Calculated properties

## TaNbW2CN3 (P4mm)
revTPSS results
remark: doubtful: it includes the strain energy of another functional's geometry
energy of mixing ΔE_mix (reference states: TaNb3CN3 and TaW3CN3, both in space group P4mm): -4.952 meV/atom

## ZrSnS4 (#74)
r2SCAN results
volume: 23.9 Å^3/atom

## tungsten mononitride (WN) (#186), (10-10) slab, 10.0 Å film
PBE results
surface energy: 1.06 J/m²

## InAlGa2O6 (Cm)
PBE results
electron effective mass: 0.25 m₀

## Nb2CN (#166)
r²SCAN+SOC results
mean density of states in a window of roughly ±0.4 eV centred on E_F: 0.299 states/eV per atom

## SrPt2 (#227), neutral missing platinum atom, 24-atom cell
SCAN results
mean density of states in a window of roughly ±0.4 eV centred on E_F: 0.530 states/eV per atom

## CaSc2CO2(100) slab (#139), 3.9 Å film
SevenNet-0 (machine-learned potential) results
surface energy: 0.72 J/m²

## SrMg3 (#194)
r2SCAN results
remark: doubtful
mean density of states in a window of roughly ±0.4 eV centred on E_F: 0.623 states/eV per atom

## Pb3GeTeSe3 (#8)
PBE results
mean bond length at the Ge site for 3-fold coordination: 2.704 Å
mean bond length at the Pb site for 3-fold coordination: 3.079 Å

## Sn4GeSeTe4(11-20) slab (#160), 6.5 Å film
r2SCAN results
mean nearest-neighbour distance: 2.772 Å
z_max − z_min of the slab's atomic positions: 4.327 Å
shortest interatomic distance: 2.518 Å

## Ga3Al3As3Bi2Sb (Cm), (010) surface, 12.8 Å film
LDA results
E_vac − E_VBM: 4.66 eV

## indium nitride (InN), neutral missing nitrogen atom, 36-atom cell, In-rich
MACE-MPA-0+D3(BJ) (machine-learned potential) results
formation energy E_f: 1.28 eV